Task: estimate the PET-OMat-S (machine-learned potential) result for BaPdGa in P63/mmc.
Answer: heat of formation -0.60 eV atom⁻¹